Calculated properties

When BiCeNTe2 (#129) is calculated with HSE06, the calculated E_gap is 0.8 eV.
We ran r2SCAN on NbTiLa2O3N3 (#146) and found that its magnetization M is 0.0 μ_B/atom.
We ran r2SCAN on ZnCu2Ni (#139) and found that its B0 is 165 GPa.
When In3BO3 (#176) is calculated with HSE06, the calculated E_gap is 0.0 eV.
When antiperovskite InNi3N is calculated with r2SCAN, the volumetric mass density is 8.96 g cm⁻³, the energy relative to competing phases is -37 meV per atom, the E_coh is 4.37 eV/atom and the total density of states (TDOS) at EF is 0.30 per eV per atom.
We ran r²SCAN+rVV10 on the In5ScO8(0001) surface (#166) (remark: perhaps lowered by a distortion) and found that its surface energy is 1.0 J m-2.
When the Ti5Sb3(10-10) surface (#193) is calculated with r2SCAN, the surface energy is 1.2 J m-2.
When Zr2MgN3 (#15) is calculated with r2SCAN, the B0 is 225 GPa.